Simulation summary

* HgGa$_2$I$_2$ (space group R$\bar{3}$m): r2SCAN+rVV10 mercury electric field gradient (V$_{zz}$) 18.5 ×10²¹ V/m², asymmetry parameter of the electric field gradient at Hg 0.00, magnitude of the Hg quadrupole coupling constant 173 MHz, highest ν$_{NQR}$(Hg) 86.6 MHz